formula; system; functional; remark; CTL (+2/0) relative to the m-HfO2 VBM [eV]
regular Si atom (as a self-trapping site) near the interface of monoclinic HfO2(001) on amorphous SiO2; interface 1, depth 0.6 Å into a-SiO2, 4 oxygen neighbors; r²SCAN; "one site in one model; the carrier is trapped on other atoms nearby; the same calculation in HSE06 missed its lab check"; 0.35